First-principles data

| compound | space group | functional | ε<sub>2</sub> at 0.5 eV excluding the intraband (Drude) term | ε<sub>2</sub> at 0.75 eV excluding the intraband (Drude) term | ε<sub>2</sub> at 1 eV excluding the intraband (Drude) term | ε<sub>2</sub> at 1.25 eV excluding the intraband (Drude) term | ε<sub>2</sub> at 1.5 eV excluding the intraband (Drude) term | ε<sub>2</sub> at 2 eV excluding the intraband (Drude) term |
|---|---|---|---|---|---|---|---|---|
| WRh2Zn2 | Cmmm | r²SCAN | 45 | 30 | 34 | 33 | 36 | 31 |